Simulation summary

| crystal | system | functional | remark | E_reversed − E_initial (dopants fixed in place) [meV per formula unit] | Ps along c (ΔP/2) [μC cm⁻²] |
|---|---|---|---|---|---|
| Pca2₁ HfO2 with 6.25% La on cation sites, compensated by vacancies on 1.56% of O sites | (111)-oriented film at 0% epitaxial strain, biaxial, one Hf30La2O63 special quasirandom structure, uniform switching in which polar layers become spacers and vice versa | DFT (LDA) | not checked against measurements | 30.2 | 49.9 |
| Ti-doped polar orthorhombic Hf0.5Zr0.5O2 (Pca2₁) with Ti on 12.5% of cation sites | (111)-oriented film at 0% epitaxial strain, biaxial, one Hf14Zr14Ti4O64 special quasirandom structure, uniform switching in which polar layers become spacers and vice versa | DFT-PBEsol | not checked against measurements | 0.0 | 53.6 |
| polar Pca2₁ phase of ZrO2 doped with N on 3.12% of anion sites and compensated by vacancies on 1.56% of O sites | (001) orientation, +2% equibiaxial strain, Zr32O61N2 simulation cell, homogeneous switching through the tetragonal (T) phase | DFT-PBEsol | not checked against measurements; the tetragonal structure is distorted | 8.9 | 43.0 |
| Ce-doped polar orthorhombic Hf0.5Zr0.5O2 (Pca2₁) with Ce on 12.5% of cation sites | uniform switching through the tetragonal structure, (001) film, ε_biax = +2%, one quasirandom Hf14Zr14Ce4O64 cell | DFT (LDA) | not checked against measurements | 2.7 | 45.0 |
| HfO2 (polar orthorhombic, Pca2_1) with Sr on 3.12% of cation sites and O-site vacancies of which 1.56% of O sites are compensating and 1.56% uncompensated | zero stress, single Hf31SrO62 SQS cell, homogeneous polarization switching with polar and spacer layers interchanged | r2SCAN+rVV10 | not checked against measurements | 26.2 | 50.1 |
| polar orthorhombic (Pca21) ZrO2 with Ca on 3.12% of the cation sites and Nb on 6.25% of the cation sites | stress-free, one quasi-random Zr29Nb2CaO64 cell, uniform polarization reversal through the tetragonal structure | DFT-PBEsol | not checked against measurements | -2.9 | 54.6 |
| polar orthorhombic (Pca21) ZrO2 with Sn on 6.25% of the cation sites | (111) film at -2% biaxial strain, one quasi-random Zr30Sn2O64 cell, uniform polarization reversal through the tetragonal structure | DFT-PBEsol | not checked against measurements | -3.1 | 57.0 |
| Pca2₁ HfO2 with 6.25% Gd on cation sites, compensated by vacancies on 1.56% of O sites | (111)-oriented film at -3% epitaxial strain, biaxial, one Hf30Gd2O63 special quasirandom structure, uniform switching in which polar layers become spacers and vice versa | DFT-r2SCAN | not checked against measurements | 20.6 | 52.3 |
| HfO2:(Ca,Mo) in the polar Pca2₁ phase, on 3.12% and 3.12% of cation sites respectively | zero stress, single Hf30CaMoO64 SQS cell, homogeneous polarization switching with polar and spacer layers interchanged | DFT (LDA) | not checked against measurements | 0.5 | 56.6 |
| o-HfO2 (Pca2_1) anion-codoped with N (1.56% of the anion sites) and F (1.56% of the anion sites) | uniform P → −P switching, polar ↔ spacer layer conversion, unstressed Hf32O62NF cell | DFT-r2SCAN | not checked against measurements | 25.9 | 51.1 |
| ZrO2 (polar orthorhombic, No. 29) doped with Sc on 6.25% of cation sites and H on 3.12% of anion sites | zero stress, single Zr30Sc2O62H2 SQS cell, homogeneous polarization switching with polar and spacer layers interchanged | r2SCAN+rVV10 | not checked against measurements | 20.0 | 52.0 |
| Pca2₁ ZrO2 with 6.25% Ga on cation sites, compensated by vacancies on 1.56% of O sites | (001)-oriented film at -2% epitaxial strain, biaxial, one Zr30Ga2O63 special quasirandom structure, uniform switching in which polar layers become spacers and vice versa | DFT-PBEsol | not checked against measurements | 28.9 | 50.4 |